{"formula": "GaN(10-10) with one F on each top Ga and one H on each top N, after 6.1 N per nm² are each replaced by 3 F", "case": "cell area 0.99 nm²", "xc": "HSE06//r2SCAN+rVV10", "VBM of the upper half of the slab vs. vacuum [eV]": -9.43, "LUMO level of the upper half of the slab relative to vacuum [eV]": -5.25}